Computed values

- In2LaSb in #123: r2SCAN+rVV10 absorption cross section per unit volume of a small sphere in water from 400 to 700 nm 18 μm²/μm³, absorption cross section per unit volume of a small sphere in water from 700 to 1350 nm 3.2 μm²/μm³
- Ga4PdRu3 in #47: r²SCAN absorption cross section per unit volume of a small sphere in water from 400 to 700 nm 15 μm²/μm³, absorption cross section per unit volume of a small sphere in water from 700 to 1350 nm 8.3 μm²/μm³
- BiSn6Ir5 in #107: r²SCAN absorption cross section per unit volume of a small sphere in water from 400 to 700 nm 10 μm²/μm³, absorption cross section per unit volume of a small sphere in water from 700 to 1350 nm 3.0 μm²/μm³
- CaCo2SiP in I4mm: r²SCAN absorption cross section per unit volume of a small sphere in water from 400 to 700 nm 17 μm²/μm³, absorption cross section per unit volume of a small sphere in water from 700 to 1350 nm 8.3 μm²/μm³
- PdIrNb14 in #65: r²SCAN absorption cross section per unit volume of a small sphere in water from 400 to 700 nm 12 μm²/μm³, absorption cross section per unit volume of a small sphere in water from 700 to 1350 nm 3.1 μm²/μm³
- IrCa6Te2 in #189: r2SCAN+rVV10 absorption cross section per unit volume of a small sphere in water from 400 to 700 nm 23 μm²/μm³, absorption cross section per unit volume of a small sphere in water from 700 to 1350 nm 8.9 μm²/μm³
- Rh2Y in #194: r²SCAN absorption cross section per unit volume of a small sphere in water from 400 to 700 nm 11 μm²/μm³, absorption cross section per unit volume of a small sphere in water from 700 to 1350 nm 3.7 μm²/μm³
- Ni2TiSc2 in #127: r²SCAN absorption cross section per unit volume of a small sphere in water from 400 to 700 nm 14 μm²/μm³, absorption cross section per unit volume of a small sphere in water from 700 to 1350 nm 5.3 μm²/μm³
- IrRhZrY in #99: r²SCAN absorption cross section per unit volume of a small sphere in water from 400 to 700 nm 17 μm²/μm³, absorption cross section per unit volume of a small sphere in water from 700 to 1350 nm 6.9 μm²/μm³
- Al11RuY in #12: r²SCAN absorption cross section per unit volume of a small sphere in water from 400 to 700 nm 9.6 μm²/μm³, absorption cross section per unit volume of a small sphere in water from 700 to 1350 nm 2.7 μm²/μm³
- BaPt2Ga2 in P4/nmm: r²SCAN absorption cross section per unit volume of a small sphere in water from 400 to 700 nm 26 μm²/μm³, absorption cross section per unit volume of a small sphere in water from 700 to 1350 nm 5.5 μm²/μm³
- Rh3SbTe in #26: r²SCAN absorption cross section per unit volume of a small sphere in water from 400 to 700 nm 15 μm²/μm³, absorption cross section per unit volume of a small sphere in water from 700 to 1350 nm 4.5 μm²/μm³
- Zr2HfGe2 in #127: r²SCAN absorption cross section per unit volume of a small sphere in water from 400 to 700 nm 13 μm²/μm³, absorption cross section per unit volume of a small sphere in water from 700 to 1350 nm 6.1 μm²/μm³
- InPtPdLa in #187: r²SCAN absorption cross section per unit volume of a small sphere in water from 400 to 700 nm 23 μm²/μm³, absorption cross section per unit volume of a small sphere in water from 700 to 1350 nm 5.5 μm²/μm³
- IrHf4Si in #124: r²SCAN absorption cross section per unit volume of a small sphere in water from 400 to 700 nm 17 μm²/μm³, absorption cross section per unit volume of a small sphere in water from 700 to 1350 nm 5.1 μm²/μm³
- Sr2Cu2AsP in P-6m2: r²SCAN absorption cross section per unit volume of a small sphere in water from 400 to 700 nm 9.9 μm²/μm³, absorption cross section per unit volume of a small sphere in water from 700 to 1350 nm 0.31 μm²/μm³
- Al4InZn3La2 in #115: r²SCAN absorption cross section per unit volume of a small sphere in water from 400 to 700 nm 11 μm²/μm³, absorption cross section per unit volume of a small sphere in water from 700 to 1350 nm 4.1 μm²/μm³
- CaGeSi in #10: r²SCAN absorption cross section per unit volume of a small sphere in water from 400 to 700 nm 7.2 μm²/μm³, absorption cross section per unit volume of a small sphere in water from 700 to 1350 nm 1.4 μm²/μm³
- Ti4C2SbAs in #187: r²SCAN absorption cross section per unit volume of a small sphere in water from 400 to 700 nm 15 μm²/μm³, absorption cross section per unit volume of a small sphere in water from 700 to 1350 nm 5.4 μm²/μm³
- AlIn2Y3 in #65: r²SCAN absorption cross section per unit volume of a small sphere in water from 400 to 700 nm 13 μm²/μm³, absorption cross section per unit volume of a small sphere in water from 700 to 1350 nm 3.3 μm²/μm³
- Pt3MgSr2Ge4 in #115: r²SCAN absorption cross section per unit volume of a small sphere in water from 400 to 700 nm 30 μm²/μm³, absorption cross section per unit volume of a small sphere in water from 700 to 1350 nm 6.7 μm²/μm³
- PtIrNi2 in #166: r²SCAN absorption cross section per unit volume of a small sphere in water from 400 to 700 nm 11 μm²/μm³, absorption cross section per unit volume of a small sphere in water from 700 to 1350 nm 2.3 μm²/μm³
- Sc2Cu2Ga in P4/mbm: r²SCAN absorption cross section per unit volume of a small sphere in water from 400 to 700 nm 19 μm²/μm³, absorption cross section per unit volume of a small sphere in water from 700 to 1350 nm 5.3 μm²/μm³
- NiScAs2 in #129: r²SCAN absorption cross section per unit volume of a small sphere in water from 400 to 700 nm 16 μm²/μm³, absorption cross section per unit volume of a small sphere in water from 700 to 1350 nm 5.2 μm²/μm³